Simulation summary

At the PBE level, Co2AgAl in Fm-3m shows a theoretical Eg of 0.0 eV.
At the PBE level, zinc-blende Sn0.5Ge0.5 (remark: without LO-TO splitting) shows a highest-frequency Γ mode without LO–TO splitting of 218 1/cm.